First-principles data

LAK + Boltzmann transport with a constant relaxation time run on Ta5Ga3 in I4/mcm, r2SCAN-relaxed structure (remark: the same calculation in r2SCAN missed its lab check on Hall coefficients for a constant mean free path; so anisotropic that a polycrystal's value can lie far from the mean) finished: ordinary weak-field Hall coefficient at 295 K (negative if electron-like) (field along a) = 9.09 ×10⁻¹⁰ m³/C, ordinary weak-field Hall coefficient at 295 K (negative if electron-like) (field along c) = 5.17 ×10⁻¹⁰ m³/C, ordinary weak-field Hall coefficient at 295 K (negative if electron-like) (averaged over directions) = 7.78 ×10⁻¹⁰ m³/C
LAK + Boltzmann transport with a constant relaxation time run on Zr2CuGe4 in Cmcm, r2SCAN-optimized geometry with lattice parameters c < a < b (remark: the same calculation in r2SCAN missed its lab check on Hall coefficients for a constant mean free path; so anisotropic that a polycrystal's value can lie far from the mean) finished: ordinary weak-field Hall coefficient at 295 K (negative if electron-like) (field along a) = 10.4 ×10⁻¹⁰ m³/C, ordinary weak-field Hall coefficient at 295 K (negative if electron-like) (field along b) = 0.083 ×10⁻¹⁰ m³/C, ordinary weak-field Hall coefficient at 295 K (negative if electron-like) (field along c) = 11.0 ×10⁻¹⁰ m³/C, ordinary weak-field Hall coefficient at 295 K (negative if electron-like) (averaged over directions) = 7.15 ×10⁻¹⁰ m³/C
PBEsol + Boltzmann transport with electron-phonon scattering run on Hf2Pd in I4/mmm (remark: the same calculation in r2SCAN missed its lab check on Hall coefficients for a constant mean free path) finished: ordinary weak-field Hall coefficient at 295 K (negative if electron-like) (field along a) = 2.83 ×10⁻¹⁰ m³/C, ordinary weak-field Hall coefficient at 295 K (negative if electron-like) (field along c) = -2.56 ×10⁻¹⁰ m³/C, ordinary weak-field Hall coefficient at 295 K (negative if electron-like) (averaged over directions) = 1.03 ×10⁻¹⁰ m³/C, phonon-limited Hall mobility at 295 K (from the means over directions) = 6.7 cm²/(V s)
r2SCAN + Boltzmann transport with a constant mean free path run on BiPtTe in P213, r2SCAN structure (remark: this method missed its lab check; without dispersion, so weakly bound layers or chains may lie too far apart; the mean Hall coefficient's sign depends on the scattering that is assumed; the bands' parts of the mean Hall coefficient nearly cancel, so unequal scattering could change even its sign) finished: ordinary weak-field Hall coefficient at 295 K (negative if electron-like) = 0.125 ×10⁻¹⁰ m³/C